CaPtPdGa2 (space group P4/nmm), (100) surface, 6.1 Å film by HSE06 hybrid DFT (remark: doubtful) -> DOS near E_F (about ±0.2 eV) 0.294 states/eV per atom
Au4Ag3Sn2 (space group C2/m), (001) surface, 17.1 Å film by MS1 -> DOS near E_F (about ±0.2 eV) 0.287 states/eV per atom
Ti4MoIr5 (space group P4/mmm), (110) surface, 8.1 Å film by rev-vdW-DF2 -> DOS near E_F (about ±0.2 eV) 0.911 states/eV per atom
Cr-Ru compound CrRu₃ (space group Pmmn), (100) facet, 8.4 Å thin film by vdW-DF3-opt1 -> DOS near E_F (about ±0.2 eV) 1.122 states/eV per atom
Ti3GaC (space group C2/m) by HSE06 hybrid DFT -> DOS near E_F (about ±0.2 eV) 0.477 states/eV per atom
manganese aluminum silicide (Mn₂AlSi) (space group P4/mmm) by r2SCAN meta-GGA -> DOS near E_F (about ±0.2 eV) 0.710 states/eV per atom, ⟨v_F⟩ 2.996 10⁵ m/s, spin polarisation in the vicinity of the Fermi level -81.84 %, largest single-site spin moment (m_max) 1.430 μB
AgCuS6 (space group C2/m), sheet, 2 layers by TM -> DOS near E_F (about ±0.2 eV) 0.345 states/eV per atom
Ti-Mo compound Ti₂Mo₃ (space group R3̄m), (112̄0) facet, 13.2 Å thin film by r2SCAN meta-GGA -> DOS near E_F (about ±0.2 eV) 0.976 states/eV per atom
zirconium cobalt carbide (ZrCoC) (space group P6̄2m) by r2SCAN meta-GGA -> DOS near E_F (about ±0.2 eV) 0.329 states/eV per atom, spin polarisation in the vicinity of the Fermi level -37.29 %, largest single-site spin moment (m_max) 1.232 μB
Mg-Sc-Au compound MgSc₃Au₂ (space group P4/mmm) by HSE06 hybrid DFT -> DOS near E_F (about ±0.2 eV) 0.561 states/eV per atom
Fe-Pt-Ni compound Fe₃Pt₂Ni (space group P4/mmm), (110) facet, 3.7 Å thin film by HISS -> DOS near E_F (about ±0.2 eV) 0.230 states/eV per atom, largest single-site spin moment (m_max) 3.502 μB
Y₂SiS (space group I4₁/amd) by optB88-vdW -> DOS near E_F (about ±0.2 eV) 0.204 states/eV per atom
Hf2Au3 (space group I4/mmm), (110) surface, 9.8 Å film by HSE06 hybrid DFT -> DOS near E_F (about ±0.2 eV) 0.326 states/eV per atom
Ni-Al compound NiAl₄ (space group I4/mmm), (110) facet, 7.8 Å thin film by r2SCAN meta-GGA (remark: doubtful) -> DOS near E_F (about ±0.2 eV) 0.524 states/eV per atom
Ta-Ir-Ni-Zn compound TaIrNiZn (space group I4̄m2) by GGA-PBEsol -> DOS near E_F (about ±0.2 eV) 0.436 states/eV per atom, ⟨v_F⟩ 1.970 10⁵ m/s, arithmetic mean of the Voigt and Reuss shear moduli 72.29 GPa, E_VRH 197.2 GPa, stiffness matrix element C11 266.0 GPa, stiffness matrix element C12 227.4 GPa
Y-Ru-Ir compound Y₄RuIr₂ (space group R3̄m), (101̄1) facet, 8.1 Å thin film by r2SCAN+D3(BJ) -> DOS near E_F (about ±0.2 eV) 0.566 states/eV per atom